DFT results

crystal & space group & measured & functional & result \\
\hline
sodium manganese neptunium nitride Na$_4$MnNp$_3$N$_8$ & P$\bar{1}$, no. 2 & - & r2SCAN shifted to the HSE06 gap & n (λ = 589 nm, E at 55° to c) 1.16; refractive index n for 589 nm light polarised nearly perpendicular to (010) 2.29; refractive index at 589 nm in a direction 30° from the a axis 3.36 \\
AcLaAs2 & R-3m & - & r2SCAN+rVV10 shifted to the HSE06 gap & real part of the refractive index at 589 nm with the electric field perpendicular to c 3.23; n$_c$(589 nm) 3.22 \\
KLiLa2Br8 & P2/m & - & r2SCAN+rVV10 shifted to the HSE06 gap & refractive index at 589 nm in a direction 36° from the a axis 1.80; refractive index n along [010] at λ = 589 nm 1.86; n (λ = 589 nm, E at 40° to c) 1.89 \\
Sm4Ge3S12 & R3c & - & r2SCAN shifted to the HSE06 gap & real part of the refractive index at 589 nm with the electric field perpendicular to c 2.70; n$_c$(589 nm) 2.72 \\
CuRhSnSe4 & Imma & - & r2SCAN shifted to the HSE06 gap & RI at 589 nm (along a) 3.95; refractive index n along [010] at λ = 589 nm 4.53; n$_c$(589 nm) 4.33 \\
rutile nickel fluoride & - & refractive index = 1.526 (tetragonal, at 589 nm, in the basal plane), refractive index = 1.561 (at 589 nm, along c) & r2SCAN+U shifted to the HSE06 gap & real part of the refractive index at 589 nm with the electric field perpendicular to c 1.56; n$_c$(589 nm) 1.58 \\
Na$_3$NpO$_6$H$_2$ & Fdd2, no. 43 & - & r2SCAN shifted to the HSE06 gap & RI at 589 nm (along a) 1.74; refractive index n along [010] at λ = 589 nm 1.80; n$_c$(589 nm) 1.86 \\
RhCsP$_2$S$_7$ & C2, no. 5 & - & r2SCAN+rVV10 shifted to the HSE06 gap & n (λ = 589 nm, E at 3° to c) 2.30; refractive index n along [010] at λ = 589 nm 2.58; principal refractive index at 589 nm (axis close to the bc-plane normal) 2.65 \\